At the MGGAC level, InNO$_{2}$ (space group P3$_{1}$21) shows a CBM effective mass of 0.66 m0.
According to r2SCAN, Sr$_{4}$BiTe$_{2}$Br (space group I4/mmm) (remark: doubtful) has a CBM effective mass of 0.37 m0.
At the PBEsol level, LuAlH$_{5}$F (space group I4mm) shows a CBM effective mass of 0.71 m0.
According to HISS, Hf$_{4}$ZrS$_{4}$Se$_{6}$ (space group Cm) (remark: doubtful) has a CBM effective mass of 0.68 m0.
At the optB88-vdW level, Rb2TeSeS4 (space group P1) shows a CBM effective mass of 0.88 m0.
At the r2SCAN+D3(BJ) level, ZnSbI (space group Cmcm) shows a CBM effective mass of 0.19 m0.
According to optPBE-vdW, AlGaPbBr6 (space group R3) has a CBM effective mass of 0.50 m0.
According to HSE06+D3(BJ), a two-dimensional crystal of HfSnPtSe$_{6}$ (space group R3) (thickness of 3 layers) has a CBM effective mass of 1.36 m0.
According to HSEsol, a two-dimensional crystal of Na$_{2}$ZrCl$_{6}$ (space group R$\bar{3}$) (thickness of 4 layers) (remark: doubtful) has a CBM effective mass of 2.35 m0.
According to HSE06, a two-dimensional crystal of SnCl$_{2}$ (space group C2/m) (1 ML) has a CBM effective mass of 0.56 m0.
At the PBEsol+D3(BJ) level, ZnAlGaSeTe$_{3}$ (space group P1) shows a CBM effective mass of 0.35 m0.
At the PBEsol level, BaCaAl$_{4}$Se$_{4}$Te$_{4}$ (space group C222) shows a CBM effective mass of 0.39 m0.
According to r2SCAN, Zr$_{6}$MoWN$_{12}$ (space group Cm) has a CBM effective mass of 0.95 m0.
At the r2SCAN level, ScIn2Ga2N5 (space group Cm) shows a CBM effective mass of 0.21 m0.
According to r2SCAN+D3(BJ)-ATM, a two-dimensional crystal of ScOBr (space group Pmmn) (thickness of 2 layers) has a CBM effective mass of 1.10 m0.
According to SCAN+rVV10, YInGaN$_{3}$ (space group P2$_{1}$) has a CBM effective mass of 0.33 m0.
According to HISS, CdSnZnO3 (space group P21/m) has a CBM effective mass of 0.46 m0.
According to LDA, HgP$_{2}$ (space group Pna2$_{1}$) has a CBM effective mass of 0.23 m0.
According to HSEsol, Sc$_{2}$Ag$_{2}$SnS$_{6}$ (space group C2/m) has a CBM effective mass of 0.63 m0.
At the r2SCAN+D3(BJ) level, ordered In$_{0.5}$Ga$_{0.5}$Se (space group Imm2) shows a CBM effective mass of 0.13 m0.
At the MS-B86bl level, Sb$_{2}$SnTe$_{3}$Se$_{2}$ (space group P1) shows a CBM effective mass of 0.72 m0.
At the PBEsol level, SrZnOTe (space group P6$_{3}$mc) shows a CBM effective mass of 0.19 m0.
At the rev-vdW-DF2 level, HfS$_6$SnTi (space group P1) shows a CBM effective mass of 0.68 m0.
At the r2SCAN level, GdBiO4 (space group P21/c) shows a CBM effective mass of 0.38 m0.